* WV₄Hf (space group F4̄3m): optB88-vdW N(E) within ~0.2 eV of E_F 1.536 states/eV per atom